Crystal & Space group & Case & Method & Average distance from each atom to its closest neighbor [Å] & Separation of the film's two opposite outermost atomic planes [Å] & Minimum distance between any two atoms [Å] \\
\hline
Ti4RuAlN2 & P-6m2 & (11-20) surface, 7.3 Å film & r²SCAN & 2.165 & 5.869 & 1.914 \\
ZrIn$_2$ & No. 141 & (0 0 1) surface plane, 20.3 Å slab & r²SCAN & 3.034 & 18.73 & 2.987 \\
Ca$_3$Co$_4$Ga$_2$ & No. 12 & (0 1 0) surface plane, 4.1 Å slab & PBEsol & 2.522 & 3.013 & 2.282 \\
SrAuSn$_2$ & No. 63 & (0 0 1) surface plane, 9.3 Å slab & r²SCAN & 2.910 & 7.538 & 2.672 \\
Zn$_2$GaPN$_4$ & No. 82 & (1 0 0) surface plane, 11.1 Å slab & PBEsol & 1.767 & 10.87 & 1.587 \\
MnFeGe & Pnma & (100) surface, 12.8 Å film & PBEsol & 2.380 & 11.55 & 2.277 \\
AgCdInSe$_3$ & No. 8 & (0 1 0) surface plane, 10.7 Å slab & HSE06 & 2.580 & 9.318 & 2.507 \\
Ta6WC7 & C2/m & (001) surface, 13.9 Å film & r²SCAN & 2.116 & 12.97 & 2.005 \\